* amorphous InGaZnO$_{4}$ surface with 6.9 OH groups per nm², band of the O-H stretch of hydrogen-bonded OH bonded to Ga and In (the lower in wavenumber of 2 such; one mode per cell) at the reacting site after the step O-H* + MoO2Cl2 → O-MoO2Cl* + HCl, 1.2 nm² cell: r²SCAN+rVV10 (remark: such values missed their lab check in r2SCAN+rVV10; one small patch, and a learned potential made the glass; the product may have lower forms; rough for a hydrogen-bonded group) anharmonic wavenumber ν̃_anh (Morse approximation) 2999 cm⁻¹
* α-cristobalite SiO$_{2}$(101) surface with 4.9 single silanol groups per nm², band of the O-H stretch of hydrogen-bonded OH bonded to Si (mixed with the O-H stretch of weakly hydrogen-bonded OH bonded to Hf and Si; one mode per cell) at the reacting site after the step O-HfCl3* + Me2NNH2 → O-HfCl2(NHNMe2)* + HCl (earlier: HfCl4 binds at O-H and loses Cl as HCl), 1.6 nm² cell: r²SCAN+rVV10 (remark: such values missed their lab check in r2SCAN+rVV10; the product may have lower forms; rough for a hydrogen-bonded group) anharmonic wavenumber ν̃_anh (Morse approximation) 3450 cm⁻¹
* β-Si$_{3}$N$_{4}$(0001) with surface densities of 6.0 nm⁻² for NH$_{2}$ and 6.0 nm⁻² for NH, band of the N-H stretch of weakly hydrogen-bonded NH bonded to Hf and Si (one mode per cell) at the reacting site before the step N-Hf(NH2)(NEtMe)2* + NH3 → N-Hf(NH2)2(NEtMe)* + HNEtMe (earlier: Hf(NEtMe)4 binds at N-H and loses NEtMe as HNEtMe, then NH3 replaces the grafted group's NEtMe with NH2, releasing HNEtMe), 1.5 nm² cell: r²SCAN+rVV10 (remark: such values missed their lab check in r2SCAN+rVV10; rough for a hydrogen-bonded group) anharmonic wavenumber ν̃_anh (Morse approximation) 3361 cm⁻¹
* aminated monoclinic HfO$_{2}$(001) with surface densities of 3.8 bridging NH$_{2}$/nm² and 3.8 bridging OH/nm², band of the O-H stretch of hydrogen-bonded OH bonded to two Hf (3 modes per cell) at the reacting site before the step N-H* + MoO2Cl2 → N-MoO2Cl* + HCl, 1.1 nm² cell: r²SCAN+rVV10 (remark: such values missed their lab check in r2SCAN+rVV10; rough for a hydrogen-bonded group) anharmonic wavenumber ν̃_anh (Morse approximation) 2750 cm⁻¹